transition-state theory on r2SCAN+rVV10 run on Si(111), with one H on each top Si atom, etch step (*Si)GeHF2 + HCl(g) → *SiH + GeHClF2(g) (HCl breaking the last Ge-Si back bond), 1.15 nm² cell (remark: this method missed its lab check on barriers) finished: log10 of the rate of crossing the barrier in s⁻¹ (from the gas at 1 Torr, per free site, 25 °C) = -20.3, log10 of the rate of crossing the barrier in s⁻¹ (from the gas at 1 Torr, per free site, 250 °C) = -10.5, log10 of the rate of crossing the barrier in s⁻¹ (from the gas at 1 Torr, per free site, 600 °C) = -5.2, log10 of the rate constant of crossing the barrier in s⁻¹ (from the adsorbed state, 25 °C) = -14.9, log10 of the rate constant of crossing the barrier in s⁻¹ (from the adsorbed state, 250 °C) = -3.5, log10 of the rate constant of crossing the barrier in s⁻¹ (from the adsorbed state, 600 °C) = 2.5